Within r²SCAN, Sc4MgRhCu2 in R-3m is found to have a bandwidth of hyperbolic dispersion of 0.00 eV and a mean ε2 over 800–2500 nm (interband only, no Drude term) of 27.
Within r²SCAN, Li7In2 in P-3m1 is found to have a bandwidth of hyperbolic dispersion of 0.00 eV and a mean ε2 over 800–2500 nm (interband only, no Drude term) of 21.
Within r²SCAN, Pt1 Sc2 Y1 in Immm is found to have a bandwidth of hyperbolic dispersion of 0.00 eV and a mean ε2 over 800–2500 nm (interband only, no Drude term) of 27.
Within r²SCAN, Ga2 Pd3 in I4/mmm is found to have a bandwidth of hyperbolic dispersion of 0.00 eV and a mean ε2 over 800–2500 nm (interband only, no Drude term) of 14.
Within r²SCAN, Ag1 Hf2 Zn6 in P6/mmm is found to have a bandwidth of hyperbolic dispersion of 0.00 eV and a mean ε2 over 800–2500 nm (interband only, no Drude term) of 33.
Al2 Au1 Ba1 In1 in I4mm was studied in r²SCAN, where its bandwidth of hyperbolic dispersion equals 0.00 eV and its mean ε2 over 800–2500 nm (interband only, no Drude term) equals 24.
Within r²SCAN, Au3 Ba2 Bi1 Zn4 in P-4m2 is found to have a bandwidth of hyperbolic dispersion of 0.00 eV and a mean ε2 over 800–2500 nm (interband only, no Drude term) of 40.
Ag1 Al1 Sc1 in P-62m was studied in r²SCAN, where its bandwidth of hyperbolic dispersion equals 0.25 eV and its mean ε2 over 800–2500 nm (interband only, no Drude term) equals 40.
Al2 Sc1 Zr9 in P4/mmm was studied in r²SCAN, where its bandwidth of hyperbolic dispersion equals 0.00 eV and its mean ε2 over 800–2500 nm (interband only, no Drude term) equals 56.
Mg3 Pd2 Y1 in Immm was studied in r²SCAN, where its bandwidth of hyperbolic dispersion equals 0.00 eV and its mean ε2 over 800–2500 nm (interband only, no Drude term) equals 49.
Within r²SCAN, Ag4 Cu1 La5 in P4/mmm is found to have a bandwidth of hyperbolic dispersion of 0.00 eV and a mean ε2 over 800–2500 nm (interband only, no Drude term) of 23.
Within r²SCAN, Ag3 Mg1 Zn4 in Immm is found to have a bandwidth of hyperbolic dispersion of 0.00 eV and a mean ε2 over 800–2500 nm (interband only, no Drude term) of 18.
Bi1 In3 Mg4 in Pmma was studied in r²SCAN, where its bandwidth of hyperbolic dispersion equals 0.00 eV and its mean ε2 over 800–2500 nm (interband only, no Drude term) equals 63.
SrP5 in P21/m was studied in r²SCAN, where its bandwidth of hyperbolic dispersion equals 0.24 eV and its mean ε2 over 800–2500 nm (interband only, no Drude term) equals 3.1.
Within r²SCAN+rVV10, Li1 S6 Ti3 in P-3m1 is found to have a bandwidth of hyperbolic dispersion of 0.04 eV and a mean ε2 over 800–2500 nm (interband only, no Drude term) of 4.9.
Within r²SCAN, Cs1 Os1 P2 Rh1 in I-4m2 is found to have a bandwidth of hyperbolic dispersion of 0.22 eV and a mean ε2 over 800–2500 nm (interband only, no Drude term) of 2.9.
Ni3 Si7 Sr3 in Amm2 was studied in r²SCAN, where its bandwidth of hyperbolic dispersion equals 0.00 eV and its mean ε2 over 800–2500 nm (interband only, no Drude term) equals 36.
Within r²SCAN, ZrAuZn in P63/mmc is found to have a bandwidth of hyperbolic dispersion of 0.00 eV and a mean ε2 over 800–2500 nm (interband only, no Drude term) of 32.
Within r²SCAN, Al1 Ge3 La2 Ni4 in P-4m2 is found to have a bandwidth of hyperbolic dispersion of 0.00 eV and a mean ε2 over 800–2500 nm (interband only, no Drude term) of 29.
Within r²SCAN+rVV10, As1 Te5 Y5 in C2/m is found to have a bandwidth of hyperbolic dispersion of 0.00 eV and a mean ε2 over 800–2500 nm (interband only, no Drude term) of 4.2.
Within r²SCAN, Ga2 Pd2 Y1 Zn1 in P-3m1 is found to have a bandwidth of hyperbolic dispersion of 0.00 eV and a mean ε2 over 800–2500 nm (interband only, no Drude term) of 34.
Cu2 In1 Lu2 in P4/mbm was studied in r²SCAN, where its bandwidth of hyperbolic dispersion equals 0.00 eV and its mean ε2 over 800–2500 nm (interband only, no Drude term) equals 30.
Within r²SCAN, La3 Ni8 Zn3 in Immm is found to have a bandwidth of hyperbolic dispersion of 0.00 eV and a mean ε2 over 800–2500 nm (interband only, no Drude term) of 38.
LaZn9Al2 in I41/amd was studied in r²SCAN, where its bandwidth of hyperbolic dispersion equals 0.00 eV and its mean ε2 over 800–2500 nm (interband only, no Drude term) equals 78.
Within r²SCAN, Ni1 Sn1 Sr1 in P4/nmm is found to have a bandwidth of hyperbolic dispersion of 0.00 eV and a mean ε2 over 800–2500 nm (interband only, no Drude term) of 14.
Within r²SCAN, Sn4 Y1 in Imma is found to have a bandwidth of hyperbolic dispersion of 0.00 eV and a mean ε2 over 800–2500 nm (interband only, no Drude term) of 82.
Within r²SCAN, Ag1 Ru2 Sc3 in P4/mmm is found to have a bandwidth of hyperbolic dispersion of 0.00 eV and a mean ε2 over 800–2500 nm (interband only, no Drude term) of 32.
Within r²SCAN, Ni₃B (trinickel boride) in P2₁/m is found to have a bandwidth of hyperbolic dispersion of 0.00 eV and a mean ε2 over 800–2500 nm (interband only, no Drude term) of 44.
Within r²SCAN, TiW in P21/m is found to have a bandwidth of hyperbolic dispersion of 0.00 eV and a mean ε2 over 800–2500 nm (interband only, no Drude term) of 52.
Cu1 La1 Rh1 Sn2 in P4/nmm was studied in r²SCAN, where its bandwidth of hyperbolic dispersion equals 0.00 eV and its mean ε2 over 800–2500 nm (interband only, no Drude term) equals 28.
B1 Ni3 Zn1 in P6₃/mmc was studied in r²SCAN, where its bandwidth of hyperbolic dispersion equals 0.00 eV and its mean ε2 over 800–2500 nm (interband only, no Drude term) equals 44.
La2RhIr3Si4 in P-4m2 was studied in r²SCAN, where its bandwidth of hyperbolic dispersion equals 0.00 eV and its mean ε2 over 800–2500 nm (interband only, no Drude term) equals 36.